DFT results

compound; symmetry; system; theory; result
orthorhombic Cd₃Mg₄O₇; Imm2, no. 44; ε_[010] = -0.5%, uniaxial; GGA-PBEsol; volume 13.6 Å³ per atom
orthorhombic sodium cobalt oxide; Pmmn, no. 59; ε_[001] = +1%, uniaxial; GGA-PBE; "longest distance from Co to its first shell of neighbours 1.898 Å; mean transverse strain -0.281 %"